{"compound": "monoclinic NaScMn4As4", "space_group": "C2/m, No. 12", "system": "+2% biaxial strain in the (010) plane", "method": "PBEsol", "N(E) within ~0.2 eV of EF [states/eV per atom]": 0.636, "electron spin polarization in an energy window around EF [%]": -21.94, "largest local spin magnetic moment μ_spin [Bohr magnetons]": 1.957, "energy relative to the unstrained structure [meV atom⁻¹]": 3.674, "mean in-plane normal stress in the tension-positive convention [GPa]": 1.619}
{"compound": "orthorhombic Hf3V2N5", "space_group": "Immm, No. 71", "method": "r2SCAN", "N(E) within ~0.2 eV of EF [states/eV per atom]": 0.342, "electron spin polarization in an energy window around EF [%]": 43.74, "largest local spin magnetic moment μ_spin [Bohr magnetons]": 2.057}
{"compound": "AgCuNiSn", "space_group": "F-43m", "system": "+1.5% biaxial strain in the (001) plane", "method": "PBE", "N(E) within ~0.2 eV of EF [states/eV per atom]": 0.419, "mean Fermi velocity ⟨vF⟩ [10⁵ m/s]": 8.003, "energy relative to the unstrained structure [meV atom⁻¹]": 0.678}
{"compound": "ZrPbPBr", "system": "sheet, +1.6% biaxial strain in its plane", "method": "PBEsol", "N(E) within ~0.2 eV of EF [states/eV per atom]": 0.422, "energy relative to the unstrained structure [meV atom⁻¹]": 3.315, "mean normal membrane stress (tension positive) [N/m]": 1.344}
{"compound": "BiNiO3", "space_group": "P4mm", "method": "TPSS", "N(E) within ~0.2 eV of EF [states/eV per atom]": 0.329}
{"compound": "AuCu6", "space_group": "R-3m", "system": "-1% uniaxial strain along [0001]", "method": "RPBE", "N(E) within ~0.2 eV of EF [states/eV per atom]": 0.302}
{"compound": "rhombohedral Ga2NP", "space_group": "R3m, No. 160", "method": "PBE+D2", "N(E) within ~0.2 eV of EF [states/eV per atom]": 0.078}
{"compound": "monoclinic ordered PtSi0.25Ge0.75", "space_group": "Pm, No. 6", "system": "+3% biaxial strain in the (001) plane", "method": "optB88-vdW", "N(E) within ~0.2 eV of EF [states/eV per atom]": 0.284, "energy relative to the unstrained structure [meV atom⁻¹]": 16.53, "mean in-plane normal stress in the tension-positive convention [GPa]": 4.921}
{"compound": "orthorhombic WNbO4", "space_group": "Cmmm, No. 65", "method": "PBEsol", "N(E) within ~0.2 eV of EF [states/eV per atom]": 0.475}
{"compound": "perovskite NaWO3", "method": "PBEsol", "remark": "doubtful", "N(E) within ~0.2 eV of EF [states/eV per atom]": 0.194}
{"compound": "hexagonal Na4CaCS", "space_group": "P-6m2, No. 187", "method": "PBEsol", "remark": "doubtful", "N(E) within ~0.2 eV of EF [states/eV per atom]": 0.123}
{"compound": "orthorhombic BaSrRu2O6", "space_group": "Amm2, No. 38", "method": "PBEsol", "N(E) within ~0.2 eV of EF [states/eV per atom]": 0.632}
{"compound": "trigonal SbGaP2", "space_group": "P3m1, No. 156", "system": "at 6 GPa", "method": "vdW-DF2", "N(E) within ~0.2 eV of EF [states/eV per atom]": 0.157, "mean Fermi velocity ⟨vF⟩ [10⁵ m/s]": 5.276}
{"compound": "trigonal Ga3Te2S", "space_group": "P-3m1, No. 164", "method": "LAK", "remark": "doubtful", "N(E) within ~0.2 eV of EF [states/eV per atom]": 0.402}
{"compound": "PbSi3", "space_group": "P-4m2", "method": "revPBE", "N(E) within ~0.2 eV of EF [states/eV per atom]": 0.052}
{"compound": "MnFePtPd", "space_group": "P4mm", "system": "on the lattice of MnFePtNi", "method": "PBEsol", "N(E) within ~0.2 eV of EF [states/eV per atom]": 0.925, "mean Fermi velocity ⟨vF⟩ [10⁵ m/s]": 3.336, "electron spin polarization in an energy window around EF [%]": -7.50, "largest local spin magnetic moment μ_spin [Bohr magnetons]": 3.245}
{"compound": "orthorhombic PbPt3S4", "space_group": "Pmmm, No. 47", "method": "r2SCAN", "N(E) within ~0.2 eV of EF [states/eV per atom]": 0.388}
{"compound": "orthorhombic MoMn5Ir2", "space_group": "Amm2, No. 38", "system": "+1.6% biaxial strain in the (010) plane", "method": "PBEsol", "N(E) within ~0.2 eV of EF [states/eV per atom]": 1.141, "energy relative to the unstrained structure [meV atom⁻¹]": 11.15, "mean in-plane normal stress in the tension-positive convention [GPa]": 9.285}
{"compound": "ZrTiN2", "space_group": "R-3m", "system": "+2% biaxial strain in the (0001) plane", "method": "LAK", "N(E) within ~0.2 eV of EF [states/eV per atom]": 0.377}
{"compound": "tetragonal Ba2TaSnO6", "space_group": "P4/mmm, No. 123", "system": "on the lattice of Pb2TaSnO6", "method": "PBE", "N(E) within ~0.2 eV of EF [states/eV per atom]": 0.086}
{"compound": "tetragonal Y2PdInGe4", "space_group": "P4/mmm, No. 123", "system": "on the lattice of Y2PdInSn4", "method": "PBE", "N(E) within ~0.2 eV of EF [states/eV per atom]": 0.585}
{"compound": "rhombohedral PtAgCu2", "space_group": "R-3m, No. 166", "system": "on the lattice of NiAgCu2", "method": "PBE", "N(E) within ~0.2 eV of EF [states/eV per atom]": 0.300, "mean Fermi velocity ⟨vF⟩ [10⁵ m/s]": 9.693}
{"compound": "orthorhombic Zr2VRu3Si3", "space_group": "Amm2, No. 38", "system": "+2% biaxial strain in the (001) plane, other dimensions held", "method": "PBEsol", "N(E) within ~0.2 eV of EF [states/eV per atom]": 0.648, "electron spin polarization in an energy window around EF [%]": 22.34, "largest local spin magnetic moment μ_spin [Bohr magnetons]": 0.949, "energy relative to the unstrained structure [meV atom⁻¹]": 15.83, "mean in-plane normal stress in the tension-positive convention [GPa]": 8.650}
{"compound": "trigonal CoNi2Al6", "space_group": "P-3m1, No. 164", "system": "on the lattice of CoNi2Si6", "method": "PBE", "N(E) within ~0.2 eV of EF [states/eV per atom]": 0.489}
{"compound": "tetragonal La2CoHfO6", "space_group": "P4/mmm, No. 123", "method": "PBEsol", "N(E) within ~0.2 eV of EF [states/eV per atom]": 0.179}
{"compound": "cubic Cu2NiAl", "space_group": "Fm-3m, No. 225", "method": "PBE", "N(E) within ~0.2 eV of EF [states/eV per atom]": 0.423, "mean Fermi velocity ⟨vF⟩ [10⁵ m/s]": 7.802}
{"compound": "orthorhombic NiRu", "space_group": "Pmm2, No. 25", "method": "LDA", "N(E) within ~0.2 eV of EF [states/eV per atom]": 1.212}
{"compound": "SiNiGe", "space_group": "P63/mmc", "method": "LDA", "N(E) within ~0.2 eV of EF [states/eV per atom]": 0.748}
{"compound": "cubic NaCu2", "space_group": "Fd-3m, No. 227", "method": "optB88-vdW", "N(E) within ~0.2 eV of EF [states/eV per atom]": 0.275, "isotropic shear modulus μ (Hill approximation) [GPa]": 36.93, "E_VRH [GPa]": 93.76, "second-order elastic constant C11 [GPa]": 107.8, "second-order elastic constant C12 [GPa]": 47.80, "second-order elastic constant C44 [GPa]": 42.42}
{"compound": "cubic ZrN (zirconium(III) nitride)", "space_group": "Fm-3m, No. 225", "system": "on the lattice of TiN", "method": "SCAN", "N(E) within ~0.2 eV of EF [states/eV per atom]": 0.252, "mean Fermi velocity ⟨vF⟩ [10⁵ m/s]": 12.48}
{"compound": "ZrMoN2", "space_group": "P-3m1", "method": "SCAN", "remark": "doubtful", "N(E) within ~0.2 eV of EF [states/eV per atom]": 0.298}
{"compound": "cubic Ni2MnGa", "space_group": "Fm-3m, No. 225", "method": "PBE", "N(E) within ~0.2 eV of EF [states/eV per atom]": 0.678, "mean Fermi velocity ⟨vF⟩ [10⁵ m/s]": 4.240, "electron spin polarization in an energy window around EF [%]": -32.31, "largest local spin magnetic moment μ_spin [Bohr magnetons]": 3.252, "observed": "ordered moment 3.86 μB (L2_1, for Mn)"}